DFT results

amorphous SiO$_2$ with 4.1 OH groups/nm², C atom (in a molecule with no bond to the surface; bonded to 2 H and 2 C; one of 2 alike) of intact adsorbed BuPO3H2, coverage 0.69 per nm² by r²SCAN ΔSCF on r²SCAN+rVV10 geometries (remark: its lab check passed, but had no case like this; one small patch, and a learned potential made the glass; the surface is metastable, as it has a lower form) -> C 1s core-level binding energy (CLBE, from the surface's pre-adsorption vacuum level, aligned to one measured peak) 290.00 eV